| crystal | space group | method | result |
|---|---|---|---|
| HfTa2NbN4 | P2/m | PW91 | density of electronic states g(E) within roughly 0.2 eV on either side of the Fermi level 0.384 states/eV per atom |
| Fe5CoNi4 | C2/m | PBEsol | density of electronic states g(E) within roughly 0.2 eV on either side of the Fermi level 0.804 states/eV per atom; spin polarisation in the vicinity of the Fermi level -51.49 %; maximum local spin moment 2.647 μB |